At the r²SCAN level, Gd₈Ti₇O₂₄ (P1̄, no. 2) shows a magnetic moment per atom of 1.33 μB per atom. According to r²SCAN+rVV10, the (001) surface plane of BaMn₂Sb₂ (I4/mmm, no. 139) has an E_surf of 0.65 J/m^2. At the r²SCAN level, Sc₂CoGe₆ (Cmce, no. 64) shows a mass density of 6.20 g/cm^3, a decomposition energy ΔE_d (compound minus competing phases) of 0 meV/atom, a cohesion energy of 4.44 eV atom⁻¹ and an electronic density of states at the Fermi level N(E_F) of 0.39 per eV per atom. According to r²SCAN, MnPt₄ (C2/m, no. 12) has a maximum local magnetic moment of 4.21 μ_B, a μ_0M of 0.36 T, an absolute DOS spin polarization at E_F of 11 % and a lowest energy among non-FM spin configurations, referenced to FM of -23 meV per magnetic atom. According to GGA-PBEsol, the (101) surface plane of Fe₄Ni₅Al₁₀ (I4/m, no. 87) (without spin polarization) has an E_surf of 2.26 J/m^2. At the r²SCAN+U level, CuVWO₆ (R3, no. 146) shows a cell volume per atom of 11.2 Å^3/atom. At the r²SCAN level, WMoO6 (P3m1) shows a ΔE_f of -2.16 eV atom⁻¹. At the GGA-PBEsol level, Sn₅Sb₆ (R3̄m, no. 166) shows a magnetic moment per atom of 0.00 μB per atom. According to r²SCAN, a neutral O vacancy (Vac(O)) in Sr₃V₂O₈ (R3̄m, no. 166) (at the O-rich extreme) has a formation energy E_f of 5.37 eV. According to r²SCAN, Y₂In₄O₉ (P3̄c1, no. 165) has a magnetic moment per atom of 0.00 μB per atom. At the RPBE level, the (010) surface plane of KSrRh₃PtBi₄ (P1̄, no. 2) (remark: on (010), next to Rh) shows a final-state energy E_FS for H₂ dissociation (adjacent fragments, RPBE) of 0.08 eV. At the r²SCAN level, Bi₃Ni₃O₁₁ (Pn3̄, no. 201) (remark: the magnetic order is undecided) shows a magnetic moment per atom of 0.03 μB per atom. At the RPBE level, the (110) surface plane of B2 RhAl (Pm3̄m, no. 221) shows a carbon adsorption energy calculated with the RPBE functional of 3.39 eV, a CH₃ adsorption energy using the revised PBE functional of Hammer, Hansen and Nørskov of 1.02 eV and an energy of adsorption of C minus that of CH₃ using the Hammer–Hansen–Nørskov revised PBE (RPBE) functional of 2.38 eV. At the r²SCAN level, SnGeSi2 (I-42d) shows a cell volume per atom of 24.1 Å^3/atom. At the r²SCAN level, CrHf₂N₄ (P6₃/mmc, no. 194) shows a cell volume per atom of 11.5 Å^3/atom. At the r²SCAN level, the (20-1) surface of Ga5Al3GeO14 (Cm) shows an E_surf of 1.28 J/m^2. According to GGA-PBEsol, GeSiO4 (C2221) has a computed direct gap E_g^dir of 4.33 eV. At the r²SCAN level, ZnP₂O₆ (Cc, no. 9) shows a bulk modulus of 35 GPa. According to r²SCAN, LiAg16Hg6RuSi8O32 (P1) has a mass density of 7.06 g/cm^3, a decomposition energy ΔE_d (compound minus competing phases) of 106 meV/atom and a cohesion energy of 4.17 eV atom⁻¹. At the r²SCAN+rVV10 level, LaBi₅Se₄S₄ (R3̄m, no. 166) shows a cell volume per atom of 28.4 Å^3/atom. According to r²SCAN, Ba₂Sr₄Al₃Sb₃O₁₈ (P3̄m1, no. 164) has a ΔE_f of -2.75 eV atom⁻¹. At the r²SCAN level, Ca₇Al₄Ge₆ (Cmmm, no. 65) shows a ΔE_f of -0.61 eV atom⁻¹. According to r²SCAN, CuScGaO₄ (P2/m, no. 10) has a magnetic moment per atom of 0.00 μB per atom. According to r²SCAN+rVV10, AsTe₃ (P3̄, no. 147) has a ΔE_f of 0.12 eV atom⁻¹.